{"compound": "zirconium gold gallium nitride (Zr4AuGaN2)", "space_group": "P-6m2", "method": "PBEsol", "remark": "without LO-TO splitting", "highest-frequency Γ mode without LO–TO splitting [1/cm]": 518}
{"compound": "Li2S2SeSi", "space_group": "Cc", "method": "r²SCAN+D3(BJ)", "remark": "doubtful", "hole conductivity effective mass (directional harmonic mean) [m0]": 0.716}